compound & space group & system & functional & remark & result \\
\hline
SiGe (F-43m) with Mg on 3.12% of the Ge sites (7.3×10²⁰ cm⁻³) & - & ordered alloy, periodic array of neutral dopants, at the undoped r2SCAN lattice, no spin-orbit coupling & HSE06 on r2SCAN geometries & not checked against measurements; its carriers are neither clearly free nor bound; the valence band edge is ill-defined & calculated center of gravity of the minority-spin in-gap impurity band relative to the valence-band maximum 0.38 eV; calculated lower edge of the spin-down (minority) in-gap impurity band relative to E$_V$ 0.23 eV; calculated highest energy of the dopant-induced gap band in the minority spin channel with respect to the VBM 0.56 eV; fractional occupancy of the in-gap impurity band in the minority-spin channel 0.0 %; dopant (Mg) contribution to the spin-minority defect band in the gap 5 %; in-gap IB weight on the NN atoms of Mg (minority spin, ↓) 30 % \\
an O vacancy near the interface of amorphous ZrO2 on amorphous Al2O3 & - & 0.6 Å into the amorphous ZrO2 from interface 1, at a site bonded to 3 Zr & TASK & one site in one model; the glass itself may hold the carrier; not converged with the cell's size; a lower structure may be missing; the same calculation in HSE06 missed its lab check & +2/+1 trap level above the valence band edge of amorphous ZrO$_2$ 3.70 eV \\
As1 Ga1 & - & gallium–gallium defect pair (Ga$_{\mathrm{As}}$–Ga$_{\mathrm{As}}$), charge -1, spin 1/2, about C1 symmetry, nucleus: As with 4 Ga at 2.45 to 2.49 Å, 4.14 Å from the atom with the most spin & r2SCAN on HSE06 geometries & sensitive to the k-mesh; the isotropic part lacks core polarization; in a test radical the isotropic part was over 25% off the all-electron value & isotropic part of the ⁷⁵As hyperfine interaction 33.9 MHz; b(⁷⁵As) (anisotropic hf term, A∥ = a + 2b) 16.3 MHz \\
Ge(001)-(2×1):H surface, apart from the reacting sites & - & reaction Sb(CH3)3(g) → Sb(CH3)2* + CH3* (dissociative adsorption) at the two atoms of one dimer (bare Ge and bare Ge), lateral cell area of 2.56 nm² & RPBE//r2SCAN+rVV10 & r2SCAN+rVV10 missed its lab check on barriers; one fragment hasn't reached its own site & E$_a$ from the adsorbed state 1.48 eV; saddle-point energy relative to the separated reactants 1.06 eV \\
WO$_3$ glass & - & reaction W-O + H2 → W-H + H-O of one molecule with one W-O bond, typical W–O site, d = 1.69 Å, attacked W coordinated by 5 O, leaving O coordinated by 1 W & r2SCAN+rVV10 & this method missed its lab check on reaction energies; a learned potential made the glass; its cells are open ones, with large voids; the search is unsure in glasses with a metal; reducing the cations instead may be far more favourable; the attacked bond doesn't fully break & Δ$_r$G at 25 °C and gas partial pressures of 1 bar each 1.45 eV; Δ$_r$G at 400 °C and gas partial pressures of 1 bar each 1.93 eV; Δ$_r$G at 900 °C and gas partial pressures of 1 bar each 2.57 eV \\
β-Si$_3$N$_4$ & - & rhodium interstitial, q = 0, S = 1/2, approximately C1 symmetry & PBEsol on HSE06 geometries & - & net spin magnetization summed over all N sites 0.19 electrons; net spin magnetization summed over all Rh sites 0.81 electrons; net spin magnetization summed over all Si sites 0.00 electrons \\
Cu substituting for Si at the coincidence interface of Si-terminated CoSi2(111) with N-terminated wurtzite AlN(000-1) & - & substituting for Si 0.8 Å from the interface plane, one solute atom per 1.10 nm², matched at 9:13 surface cells, rotated by 13.9°, AlN strained by 0.7% and 0.7% & DFT-r2SCAN & not checked against measurements; an idealized interface, with no sites tried inside the AlN & E$_{seg}$ relative to a substitutional site in bulk CoSi$_2$ (negative if bound) -1.30 eV \\
a Si dangling bond (backed by three O) with added O near the interface of nitrided SiO2 on Si(001) & - & 5.9 Å into the amorphous SiO2 from interface 1 & HISS & one site in one model; the site was built around H, so may be tight; a lower structure may be missing; the passivant also bonds to other atoms; not checked against measurements & binding energy of O relative to a free O atom (positive if bound), charge state -1 before and after binding 7.74 eV; E$_b$ vs. free O atom (E$_F$ = E$_V$ of Si, positive if bound) 5.12 eV; binding energy relative to an isolated O atom with the Fermi level at Si midgap (positive = bound) 6.20 eV; binding energy E$_b$ with respect to a free O atom (E$_F$ at the Si CBM, E$_b$ > 0 if bound) 6.91 eV \\
adsorbate-free In$_{0.5}$Ga$_{0.5}$As(110) & - & etch step *AsH2 + *AsH → *As + AsH3(g) (AsH3 forming from AsH2 and a neighbouring AsH; once the site has reacted with 3 HBr), 1.46 nm² slab model & r2SCAN+rVV10 & the alloy is an ordered stand-in; the initial surface may have a lower form & zero point correction to the reaction barrier -0.12 eV \\
Si0.5Ge0.5(100)-(2×1), with one H on each dimer atom & - & etch step (*Ge)2(*GeH)SiF + HF(g) + H2O(g) → (*Ge)(*GeH)SiF2 + *GeH + H2O(g) (HF breaking the Si-Ge back bond, with H2O as the proton's relay), at the Si that starts bonded to F at 1.61, Ge at 2.38, Ge at 2.39 and Ge at 2.45 Å, whose 2.39 Å bond breaks, 1.22 nm² cell & r2SCAN+rVV10 & one random arrangement of the alloy & newly formed Si–F bond distance in the product state 1.60 Å; newly formed Ge–H bond distance in the product state 1.54 Å \\
Ir1 Si1 & Pnma & vacancy-mediated tin diffusion, substitutional on the Si site, paired with a Si vacancy, b < a < c setting, chemical potentials limited by the elemental phases or spontaneous vacancy formation, competing compounds neglected & RPBE on r2SCAN geometries & the same calculation in r2SCAN missed its lab check; an upper bound; diffusion in real samples may be far faster & Q with thermal equilibrium vacancies (Ir-rich limit) 2.89 eV; Q with thermal equilibrium vacancies (Si-rich limit) 4.21 eV \\
Al(EtCp)Cl2 adsorbed on Al/Ru-terminated RuAl(110) & - & - & rev-vdW-DF2 & this method missed its lab check on binding energies; an adsorbate's ring lies on the surface, and has nearly left its metal & ΔG$_{ads}$ (harmonic approximation, 200 °C, 10 Pa) -1.99 eV; ΔG$_{ads}$ (harmonic approximation, 300 °C, 10 Pa) -1.68 eV; ΔG$_{ads}$ (harmonic approximation, 400 °C, 10 Pa) -1.37 eV \\
the reaction HCN* → CH* + N* on Si-terminated tetragonal WSi2(112) precovered with 12.1 N per nm² & - & 1.24 nm² cell & rev-vdW-DF2 & this method missed its lab check on clean surfaces' barriers; the layer has a lower arrangement that the search missed; the barrier may be too high, as the path starts above the reactants' lowest state; the saddle has no imaginary mode on a rigid slab; the surface itself rearranges; counts from the reactant's rearranged layer; the top may be too high, as its layer is in a higher form than the reactant's; may include a further rebuilding of the surface; a lower path, on which other bonds change too, may exist; the barrier may be too low, as DFT didn't follow the whole path & TS energy shift, covered minus clean surface, gas-referenced 0.36 eV \\
aqueous conversion of [Ta(C6H5O3)(OH)4] (distorted octahedral, singlet, ligand bound by 1 carbonyl O and 1 phenolic O) to [Ta(C6H5O3)(OH)4(H2O)] (octahedral, singlet, ligand bound by 1 phenolic O) & - & balanced by liquid water; ligand, in any protonation state: maltolate & PBE0-D3(BJ)/SMD//B3LYP-D4 with no outer waters & not checked against measurements & standard ΔG at 25 °C 25.5 kJ mol⁻¹ \\
amorphous InZnO_x (In/Zn = 1/1) & - & nearest metal to an H on metal at interstitial H (charge -1) & r2SCAN ΔSCF & not checked against measurements; a learned potential made the glass; some sites aren't minima in HSE06; some sites include a lasting rearrangement of the glass; most sites probably have a lower form & 1σ width of the In 3d core-level shift (CLS) distribution for the 11 sites where that species is In 0.27 eV \\
tetragonal W$_2$N of β-Mo$_2$N type, bare (001) surface & - & ordered monolayer of the thiol C18H38S (R-SH → RS* + ½ H2, R = octadecyl), 3.64 molecules/nm², 2 per cell & rev-vdW-DF2 & not checked against measurements; the uncoated surface has a lower, rebuilt form & per-molecule reaction energy ΔE$_r$ (from the uncoated surface and gaseous reactant, ΔE$_r$ < 0 favorable) -3.75 eV; area-normalized reaction energy with respect to the uncoated substrate and the vapor (negative values favorable) -13.7 eV/nm² \\